First-principles data

Formula & Space group & Case & Method & Remark & Result \\
\hline
amorphous InGaZnO$_4$ slab bearing 6.9 OH per square nanometer of surface & - & band of the rock of CH3 bonded to Al (the lower in wavenumber of 2 such; 2 modes per cell) at the reacting site after the step O-H* + AlMe3 → O-AlMe2* + CH4, slab model with a cell area of 1.2 nm² & r2SCAN+rVV10 & one small patch, and a learned potential made the glass; the product may have lower forms & share of the named motion in the band 68 % \\
the reaction CH3OH* → CH2OH* + H* on Mo(110) precovered with 8.9 Cl per nm² & - & 1.12 nm² cell & RPBE//rev-vdW-DF2 & the layer rearranges into a higher form than its reference, and a lower one may exist; the reactant is unbound in this method, so this means little & activation barrier from the adsorbed reactant 2.31 eV \\
zinc-blende indium monophosphide & F$\bar{4}$3m & phosphorus-site carbon adjacent to the phosphorus vacancy, net charge +2 e & r2SCAN & - & Bader charge of In (one atom 1.7 Å from the defect's centre) 0.83 e; Bader charge of In (mean over 2 atoms 3.1 Å from the defect's centre) 0.91 e; Bader charge of P (mean over 2 atoms 3.5 Å from the defect's centre) -0.81 e; Bader charge of In (mean over 2 atoms 3.8 Å from the defect's centre) 0.76 e; Bader charge of In (one atom 4.2 Å from the defect's centre) 0.88 e; Bader charge of P (one atom 4.6 Å from the defect's centre) -0.82 e \\
wurtzite AlN(0001) thin film sandwiched between RhAl(110) electrodes under short-circuit conditions & - & 8 cation planes thick, CsCl-type RhAl strained to fit the film, abrupt single-domain model, polarized from bottom to top, with one N vacancy in the outermost layer at the top interface, one per 83 Å², neutral cell & PBEsol on r2SCAN+rVV10 geometries & not checked against measurements; the electrode is strained by up to 6.4% & vacancy formation energy (relative to N2 at 0 K, uncorrected) 3.10 eV \\
Co(CH$_3$N(CH$_3$)CH$_2$CHN(CH$_3$)CH$_3$) adsorbed on Co/Si-terminated CoSi$_2$(110) & - & - & rev-vdW-DF2 & this method missed its lab check & formation energy (against Co(s), CH4(g), NH3(g) and H2(g)) 3.55 eV \\
bulk SnF$_4$ crystal & I4/mmm & etch reaction SnF4(s) + 2 H2O(g) → SnF2(OH)2(g) + 2 HF(g) & ωB97M-V//r2SCAN+rVV10 & only r2SCAN+rVV10 has a lab check's verdict & overall reaction energy per atom removed 2.38 eV \\
IrSi (iridium monosilicide) & Pnma & iridium-site manganese, chemical potentials bounded by the elemental phases or spontaneous vacancy formation, competing compounds not considered & RPBE on r2SCAN geometries & not checked against measurements & solution energy (Ir-rich, Mn from bulk Mn) 0.47 eV; solution energy (Si-rich, Mn from bulk Mn) -0.86 eV \\
atomic Al adsorbed on Al-terminated γ-TiAl(110) precovered with 15.3 Al per nm² & - & periodic surface cell of 1.37 square nanometres & RPBE//rev-vdW-DF2 & the same calculation in rev-vdW-DF2 missed its lab check on clean surfaces & formation energy (against Al(s)) -0.04 eV; change in adsorption energy from the clean surface (positive if weaker) -0.33 eV \\
amorphous multicomponent oxide with In, Ga and Zn cations in a mole ratio of 3:1:1 & - & In atom (bonded to 6 O at 2.03 to 2.45 Å), defect-free quenched configuration #8 & r2SCAN with semicore states & such values missed their lab check, which had only other elements; a learned potential made the glass & quadrupole coupling C_Q of ¹¹⁵In 200 MHz \\
GaH(C$_2$H$_5$)$_2$ + SiH$_4$ → GaH$_2$(C$_2$H$_5$) + SiH$_3$CH$_2$CH$_3$ TS (ligand exchange, gas phase) & - & on the singlet potential energy surface & ωB97X-D3(BJ) & - & Si-C distance (forming bond) 2.26 Å; Si-C Mayer bond order (forming bond) 0.54 \\
alpha-quartz silicon(IV) oxide & - & silicon-site boron adjacent to oxygen-site sulfur, charge 0, spin 1/2, about C1 symmetry, nucleus: O with 2 Si at 1.61 to 1.62 Å, 2.93 Å from the atom with the most spin & HSE06 & - & net p spin on the atom (in its PAW sphere) 0.021 electrons \\
aminated monoclinic HfO$_2$(001) (bridging NH$_2$: 3.8 nm⁻², bridging OH: 3.8 nm⁻²) & - & surface Hf atom (bonded to 5 O and N, and to O of the adsorbate; 1.2 Å below the adsorbate-free surface's top heavy atom) beside intact adsorbed HCOOH, areal coverage of 0.95 per square nanometer & r2SCAN ΔSCF on r2SCAN+rVV10 geometries & its lab check passed, but had no case like this; the surface is metastable, as it has a lower form; at best metastable, as a reacted form is lower; less sure for a transition metal in a compound & core-level Hf 4f7/2 binding-energy shift (relative to the substrate's own line) -0.08 eV; initial-state part of the Hf 4f7/2 shift (relative to the substrate's own line) -0.24 eV; final-state (screening) part of the Hf 4f7/2 shift (relative to the substrate's own line) 0.16 eV \\
bare wurtzite ZnO(10-10) & - & reaction AlMe2(OiPr) → AlMe(OiPr)* + Me* (dissociative adsorption), 1.34 nm² cell & transition-state theory on rev-vdW-DF2//r2SCAN+rVV10 & r2SCAN+rVV10 missed its lab check on barriers & log10 of the rate constant of crossing the barrier in s⁻¹ (from the adsorbed state, 100 °C) 10.1; log10 of the rate constant of crossing the barrier in s⁻¹ (from the adsorbed state, 200 °C) 10.6; log10 of the rate constant of crossing the barrier in s⁻¹ (from the adsorbed state, 300 °C) 10.9; log10 of the rate constant of crossing the barrier in s⁻¹ (from the adsorbed state, 400 °C) 11.1 \\
(110) face of rutile SnO$_2$ without adsorbates & - & ligand transfer O* + NbF5 → O-NbF4* + F*, which hands F to a top Sn atom (originally bonded to 5 O), in-plane supercell area: 1.29 nm2 & RPBE//r2SCAN+rVV10 & not checked against measurements; sensitive to the slab's thickness & adsorption energy before reaction (negative if bound) -0.50 eV \\
NiSi (nickel monosilicide) & Pnma & potassium diffusion by exchange with a vacancy, replacing silicon, paired with a silicon vacancy, b the shortest and c the longest axis & optB86b-vdW on r2SCAN geometries & not checked against measurements; the host rearranges differently round the pair and the lone vacancy & solute-vacancy binding energy (positive if they attract) 0.75 eV \\
bare Cu(111) surface & - & C atom (in a molecule with no bond to the surface; bonded to H and 2 C; one of 2 alike) of intact adsorbed pyrrole, areal coverage of 1.14 per square nanometer & r2SCAN ΔSCF on r2SCAN+rVV10 geometries & not checked against measurements & initial-state part of the C 1s shift (relative to C bonded to H and 2 C in gaseous pyrrole, after adding the adsorbate-free surface's work function) 2.13 eV \\
the gas-phase dissociative ionization e⁻ + TiH(iPr)3 → Ti(iPr)3 + H⁺ + 2 e⁻ & - & - & r2SCAN-D4//ωB97X-D3(BJ) & not checked against measurements & thermochemical threshold energy at 0 K 16.49 eV \\
amorphous multicomponent oxide with In, Ga and Zn cations in a mole ratio of 2:1:3 & - & O atom (bonded to 3 In and 1 Zn; 2.61 Å from the defect) at an O vacancy holding two H (charge 0; as two H on metals; the missing O was bonded to 4 In; nearest metals In at 2.2 Å, In at 2.3 Å, In at 2.4 Å, In at 2.8 Å and Zn at 3.0 Å) & LAK on r2SCAN geometries & such values missed their lab check; a learned potential made the glass; the sign means little, as η is near 1 & quadrupole coupling C_Q of ¹⁷O -1.97 MHz \\
Sn–O bond cleavage in the tin silicate cluster model SnF$_3$–OSi(OH)$_3$ by aqueous H$_2$O$_2$ with the reagent's O–O bond left intact & - & 3 added explicit waters, c(etchant) = 1 mol/L, via initial addition of the new group to the metal & r2SCAN-D4/SMD//B3LYP-D4 & this method missed its lab check; includes the metal's uptake of water; the metal may hold too few waters; forms with a further bridge, which can be much lower, were left out & Gibbs energy of the reactant complex relative to the separated reactants (25 °C) -120.2 kJ/mol; Gibbs energy of the first transition state relative to the separated reactants (Sn-O forms, 25 °C) -76.4 kJ/mol; Gibbs energy of the first intermediate relative to the separated reactants (with the bond whole and a new group other than water on the metal, 25 °C) -116.1 kJ/mol; Gibbs energy of the second transition state relative to the separated reactants (2 H transfers, 25 °C) -106.9 kJ/mol; Gibbs energy of the second intermediate relative to the separated reactants (with the bond whole and a new group other than water on the metal, 25 °C) -111.7 kJ/mol; Gibbs energy of the third transition state relative to the separated reactants (Sn-O breaks, 25 °C) -62.8 kJ/mol \\
Ir(CH$_2$CHCHCH$_2$)(ads) → Ir(CH$_2$CHCHCH)(ads) + H(ads) on the Ir(100) surface & - & - & RPBE//rev-vdW-DF2 & - & activation barrier from the adsorbed reactant 0.65 eV \\
amorphous In-Ga oxide (In:Ga = 1:5) & - & O atom (bonded to 2 In and 1 Ga at 1.86 to 2.18 Å), defect-free, quenched sample 5 & LAK on r2SCAN geometries & such values missed their lab check; a learned potential made the glass & quadrupole coupling C_Q of ¹⁷O 3.48 MHz \\
α-Al2O3 & R-3c & Hg on Al's site, net spin 1 μB at charge -2 and 0 μB at charge -3 & DD-r2SCAN & such values missed their lab check & vertical emission energy if radiative (electron capture at charge -2) 0.13 eV; vertical photoionization energy (electron release from charge -3) 3.01 eV; vertical emission energy if radiative (hole capture at charge -3) 7.14 eV; vertical photoionization energy (hole release from charge -2) 10.02 eV \\
freestanding (001)-oriented monoclinic Hf$_{0.5}$Zr$_{0.5}$O$_2$ (P21/c) thin film with a thickness of 6 cation layers & - & Hf and Zr in alternate planes, 2×1 cell, bare, doped with 1 Ti for Hf per 53 Å² cell, dopants in the outermost cation layer at the face with the lower vacuum level before doping & r2SCAN+rVV10 & not checked against measurements; includes a lasting rearrangement of the host & mean effective coordination number of Ti 3.9; mean bond length of Ti 1.823 Å; mean Bader charge of Ti 2.20 e; mean change in the bond vectors far from the dopants 0.01 Å \\
the reaction SiH2I2* → SiHI2* + H* on Si-terminated Mo3Si(110) precovered with 17.0 O per nm² & - & 1.35 nm² cell & rev-vdW-DF2 & the layer has a lower arrangement that the search missed; the barrier may be too high, as the path starts above the reactants' lowest state; the saddle has no imaginary mode on a rigid slab; the surface itself rearranges; counts from the reactant's rearranged layer; the top may be too high, as its layer is in a higher form than the reactant's; the search may have missed a lower arrangement of the layer; may include a further rebuilding of the surface; the saddle is mainly another motion than the bond's breaking & Si-H distance in the transition state (breaking bond) 1.71 Å; net Bader charge on the adsorbate in the transition state 0.03 e; zero-point correction to the forward barrier -0.06 eV \\